Computed values

Q: What does PBEsol give for Ta substituting for Ni at the Σ3 (112)[1-10] symmetric tilt grain boundary in CsCl-type NiAl (one solute atom per 0.80 nm²) (remark: not checked against measurements)?
A: The energy change on moving the solute from a substitutional site in bulk NiAl to the most stable segregation site is -0.79 eV.